DFT results

[r2SCAN meta-GGA] Pd4Ag (Immm): states at the Fermi level per eV per atom of its element (Pd 4d) = 1.33, states at the Fermi level per eV per atom of its element (Ag 4d) = 0.14
[r2SCAN meta-GGA] orthorhombic BiFeSe (bismuth iron selenide) (Pbca, No. 61): states at the Fermi level per eV per atom of its element (Fe 3d) = 0.80, states at the Fermi level per eV per atom of its element (Bi 6s) = 0.022, states at the Fermi level per eV per atom of its element (Bi 6p) = 0.48, states at the Fermi level per eV per atom of its element (Se 4p) = 0.17
[r2SCAN meta-GGA] trigonal ordered Ba0.5Ca0.5MgSi (P-3m1, No. 164): states at the Fermi level per eV per atom of its element (Ba 5d) = 0.22, states at the Fermi level per eV per atom of its element (Ca 3d) = 0.068, states at the Fermi level per eV per atom of its element (Si 3p) = 0.10
[r²SCAN+rVV10] orthorhombic AsBiNSr4 (Cmcm, No. 63): states at the Fermi level per eV per atom of its element (Sr 4d) = 0.16, states at the Fermi level per eV per atom of its element (Bi 6s) = 0.004, states at the Fermi level per eV per atom of its element (Bi 6p) = 0.94, states at the Fermi level per eV per atom of its element (As 4s) = 0.003, states at the Fermi level per eV per atom of its element (As 4p) = 0.83, states at the Fermi level per eV per atom of its element (N 2p) = 1.12
[r2SCAN meta-GGA] cubic Ba4Ag6F19 (barium silver fluoride) (I23, No. 197): states at the Fermi level per eV per atom of its element (Ag 4d) = 0.68, states at the Fermi level per eV per atom of its element (Ba 5d) = 0.014, states at the Fermi level per eV per atom of its element (F 2p) = 0.13
[r2SCAN meta-GGA] orthorhombic TaCrB2 (tantalum chromium boride) (Amm2, No. 38): states at the Fermi level per eV per atom of its element (Ta 5d) = 0.52, states at the Fermi level per eV per atom of its element (Cr 3d) = 1.30, states at the Fermi level per eV per atom of its element (B 2p) = 0.11
[r2SCAN meta-GGA] monoclinic intermetallic Ca3Au2Ga4 (C2/m, No. 12): states at the Fermi level per eV per atom of its element (Ca 3d) = 0.33, states at the Fermi level per eV per atom of its element (Au 5d) = 0.082, states at the Fermi level per eV per atom of its element (Ga 4s) = 0.027, states at the Fermi level per eV per atom of its element (Ga 4p) = 0.51
[r2SCAN meta-GGA] orthorhombic intermetallic La2RuPd (Amm2, No. 38): states at the Fermi level per eV per atom of its element (La 5d) = 0.47, states at the Fermi level per eV per atom of its element (La 4f) = 0.040, states at the Fermi level per eV per atom of its element (Ru 4d) = 0.28, states at the Fermi level per eV per atom of its element (Pd 4d) = 0.074
[r2SCAN meta-GGA] hexagonal ordered Hf0.5Ti0.5As (P-6m2, No. 187): states at the Fermi level per eV per atom of its element (Hf 5d) = 0.47, states at the Fermi level per eV per atom of its element (Ti 3d) = 0.96, states at the Fermi level per eV per atom of its element (As 4s) = 0.003, states at the Fermi level per eV per atom of its element (As 4p) = 0.041
[r2SCAN meta-GGA] tetragonal SrGaN (strontium gallium nitride) (P4/nmm, No. 129): states at the Fermi level per eV per atom of its element (Sr 4d) = 0.079, states at the Fermi level per eV per atom of its element (Ga 4s) = 0.048, states at the Fermi level per eV per atom of its element (Ga 4p) = 0.17, states at the Fermi level per eV per atom of its element (N 2p) = 0.19
[r2SCAN meta-GGA] tetragonal intermetallic HfTa3Mn4 (P4/mmm, No. 123): states at the Fermi level per eV per atom of its element (Hf 5d) = 0.17, states at the Fermi level per eV per atom of its element (Ta 5d) = 0.13, states at the Fermi level per eV per atom of its element (Mn 3d) = 0.83
[r²SCAN+U] Ag2CrH2F8 (C2/m): states at the Fermi level per eV per atom of its element (Ag 4d) = 0.85, states at the Fermi level per eV per atom of its element (Cr 3d) = 0.70, states at the Fermi level per eV per atom of its element (H 1s) = 0.001, states at the Fermi level per eV per atom of its element (F 2p) = 0.12